r²SCAN+rVV10 with HSE06 band edges run on InGaAs2(001) [zincblende (100)]/barium molybdate (001) heterojunction finished: valence band offset (InGaAs2 relative to BaMoO4) = 4.59 eV, conduction band offset (InGaAs2 relative to BaMoO4) = -0.380 eV